Calculated properties

formula, case, theory, "core-level Si 2p3/2 binding energy (from the vacuum level of the adsorbate-free surface, calibrated to one measured line) [eV]", core-level Si 2p3/2 binding-energy shift (relative to the substrate's own line) [eV]
"bare Si(100), with buckled dimers (p(2×2))", "surface Si atom (bonded to 3 Si, and to C of the adsorbate; 0.4 Å below the adsorbate-free surface's top heavy atom; one of 4 alike) beside intact adsorbed pyrrole, coverage 0.85 per nm²", PBEsol ΔSCF on r2SCAN+rVV10 geometries, 104.26, -0.08